[DFT-r2SCAN] La2Ag6Al3 in P-62m: width of hyperbolic range = 0.00 eV, mean interband ε2 from 800 to 2500 nm = 47